Simulation summary

LiCu2H6 (P321), on the lattice of LiAg2H6 by PBEsol -> average nearest-neighbour interatomic distance 1.778 angstrom, average distance from the Cu site to its 6 nearest neighbors 1.717 angstrom
PbTiO3 (Pm-3m), on the lattice of PbHfO3 by LDA -> average nearest-neighbour interatomic distance 2.200 angstrom, average distance from the Ti site to its 6 nearest neighbors 2.032 angstrom
Sb2ScAlO6 (Pmm2), on the lattice of Sb2TiAlO6 by rev-vdW-DF2 -> average nearest-neighbour interatomic distance 1.942 angstrom, average distance from the Sc site to its 5 nearest neighbors 2.015 angstrom
Sr2HfMnO6 (P4/mmm), on the lattice of Sr2HfTiO6 by PBEsol -> average nearest-neighbour interatomic distance 2.109 angstrom, average distance from the Mn site to its 6 nearest neighbors 1.962 angstrom
3R-MoS2 (R3m), +3.6% uniaxial strain along [11-20], other dimensions held by PBE+D3(BJ) -> average nearest-neighbour interatomic distance 2.396 angstrom, distance from sulfur to the closest atom in its first coordination shell 2.395 angstrom, longest S bond length in the first coordination shell 2.421 angstrom
ErYInCd (F-43m), on the lattice of ErYHgCd by PBEsol -> average nearest-neighbour interatomic distance 3.185 angstrom, average distance from the In site to its 8 nearest neighbors 3.185 angstrom
Li4TaBiNb2O12 (R3), +3% uniaxial strain along [0001], other dimensions held by PBEsol -> average nearest-neighbour interatomic distance 1.961 angstrom, distance from lithium to the closest atom in its first coordination shell 1.978 angstrom, longest Li bond length in the first coordination shell 2.260 angstrom
Sc2SeTe2, free-standing 2D crystal by PBE -> average nearest-neighbour interatomic distance 2.845 angstrom, out-of-plane distance between the outermost atoms 6.686 angstrom, cell parameter a 4.018 angstrom, average distance from the Sc site to its 6 nearest neighbors 2.859 angstrom
V6BiSb (P-6m2), +3% biaxial strain in the (11-20) plane, other dimensions held by PBE -> average nearest-neighbour interatomic distance 2.542 angstrom, distance from antimony to the closest atom in its first coordination shell 2.841 angstrom, longest Sb bond length in the first coordination shell 3.037 angstrom
SrTiO3 (Pm), on the lattice of BaTiO3 by PBEsol -> average nearest-neighbour interatomic distance 2.045 angstrom, average distance from the Sr site to its 12 nearest neighbors 2.831 angstrom
ordered HgS0.5Se0.5 (P3m1), +3% biaxial strain in the (0001) plane, other dimensions held by PBEsol -> average nearest-neighbour interatomic distance 2.628 angstrom, distance from selenium to the closest atom in its first coordination shell 2.688 angstrom, longest Se bond length in the first coordination shell 2.713 angstrom
InGa4P3As2 (R3m), +3% uniaxial strain along [0001], other dimensions held by PBE -> average nearest-neighbour interatomic distance 2.470 angstrom, distance from phosphorus to the closest atom in its first coordination shell 2.435 angstrom, longest P bond length in the first coordination shell 2.623 angstrom
ZrHfGe2Si2 (C2), -2.25% uniaxial strain along [001], other dimensions held by PBEsol -> average nearest-neighbour interatomic distance 2.634 angstrom, distance from silicon to the closest atom in its first coordination shell 2.625 angstrom, longest Si bond length in the first coordination shell 3.418 angstrom
Bi2Te3 (R-3m), +2.4% biaxial strain in the (0001) plane, other dimensions held by PBE+D3(BJ) -> average nearest-neighbour interatomic distance 3.134 angstrom, distance from tellurium to the closest atom in its first coordination shell 3.097 angstrom, longest Te bond length in the first coordination shell 3.279 angstrom
BaSr2Sn3O9 (P4/mmm), on the lattice of BaSr2Ti3O9 by PBEsol -> average nearest-neighbour interatomic distance 2.117 angstrom, average distance from the Sn site to its 6 nearest neighbors 1.961 angstrom
ordered Ge0.5Si2.5N4 (Pm), +2.4% biaxial strain in the (010) plane, other dimensions held by PBEsol -> average nearest-neighbour interatomic distance 1.773 angstrom, distance from nitrogen to the closest atom in its first coordination shell 1.754 angstrom, longest N bond length in the first coordination shell 1.878 angstrom
Ta2N2PCl (Pc), +2% biaxial strain in the (010) plane, other dimensions held by PBE -> average nearest-neighbour interatomic distance 2.237 angstrom, distance from phosphorus to the closest atom in its first coordination shell 2.546 angstrom, longest P bond length in the first coordination shell 2.563 angstrom
Cd2LiGe (F-43m), on the lattice of Mg2LiGe by r2SCAN -> average nearest-neighbour interatomic distance 2.886 angstrom, average distance from the Cd site to its 8 nearest neighbors 2.886 angstrom
orthorhombic-I HfO2 (Pbca), on the lattice of TiO2 by PBEsol -> average nearest-neighbour interatomic distance 2.034 angstrom, average distance from the Hf site to its 6 nearest neighbors 2.112 angstrom
ZrWGeSi3 (Amm2), on the lattice of TaWGeSi3 by PBEsol -> average nearest-neighbour interatomic distance 2.655 angstrom, average distance from the Zr site to its 10 nearest neighbors 2.675 angstrom
RuNbO4 (Cmmm), +1.6% uniaxial strain along [100], other dimensions held by PBE -> average nearest-neighbour interatomic distance 2.027 angstrom, distance from oxygen to the closest atom in its first coordination shell 2.017 angstrom, longest O bond length in the first coordination shell 2.049 angstrom
BeGeP2 (R3m), on the lattice of BeGeAs2 by LDA -> average nearest-neighbour interatomic distance 2.277 angstrom, average distance from the P site to its 4 nearest neighbors 2.330 angstrom
Cu2GePSb (P4mm), on the lattice of Cu2GePAs by PBE -> average nearest-neighbour interatomic distance 2.527 angstrom, average distance from the Sb site to its 5 nearest neighbors 2.655 angstrom
Na5Sb5P6H2 (Cm), +1.5% shear strain between [100] and [010] by PBE -> average nearest-neighbour interatomic distance 2.475 angstrom, distance from sodium to the closest atom in its first coordination shell 2.418 angstrom, longest Na bond length in the first coordination shell 3.780 angstrom
NaCl-type TbAs, +1% uniaxial strain along [110], other dimensions held by PBEsol -> average nearest-neighbour interatomic distance 2.880 angstrom, distance from arsenic to the closest atom in its first coordination shell 2.880 angstrom, longest As bond length in the first coordination shell 2.894 angstrom
Al6As2PSb3 (Cm), +1.5% shear strain between [100] and [010] by PBEsol -> average nearest-neighbour interatomic distance 2.480 angstrom, distance from phosphorus to the closest atom in its first coordination shell 2.386 angstrom, longest P bond length in the first coordination shell 2.455 angstrom
TiMoSeTe3, free-standing 2D crystal by PBEsol -> average nearest-neighbour interatomic distance 2.612 angstrom, out-of-plane distance between the outermost atoms 3.736 angstrom, cell parameter a 3.416 angstrom, b lattice parameter 6.132 angstrom, average distance from the Ti site to its 6 nearest neighbors 2.689 angstrom
Sc2In3AlN6 (Fmmm), +1.5% shear strain between [010] and [001] by r2SCAN -> average nearest-neighbour interatomic distance 2.191 angstrom, distance from indium to the closest atom in its first coordination shell 2.259 angstrom, longest In bond length in the first coordination shell 2.283 angstrom
ordered In0.8Ga0.2Bi (R3m), +2.25% biaxial strain in the (0001) plane, other dimensions held by PBE -> average nearest-neighbour interatomic distance 2.955 angstrom, distance from bismuth to the closest atom in its first coordination shell 2.827 angstrom, longest Bi bond length in the first coordination shell 2.999 angstrom
GdNi5 (P6/mmm), +3% uniaxial strain along [11-20], other dimensions held by PBEsol -> average nearest-neighbour interatomic distance 2.467 angstrom, distance from nickel to the closest atom in its first coordination shell 2.392 angstrom, longest Ni bond length in the first coordination shell 2.485 angstrom
TiPtSi2 (Pmn21), +3% biaxial strain in the (001) plane, other dimensions held by PBE -> average nearest-neighbour interatomic distance 2.554 angstrom, distance from silicon to the closest atom in its first coordination shell 2.530 angstrom, longest Si bond length in the first coordination shell 2.729 angstrom
MgSnH3 (Cmcm), on the lattice of MgTiH3 by PBEsol -> average nearest-neighbour interatomic distance 1.795 angstrom, average distance from the Sn site to its 7 nearest neighbors 2.115 angstrom